Simulation summary

According to LDA, NaAuBi [No. 187] has an enthalpy of formation of -0.27 eV atom⁻¹.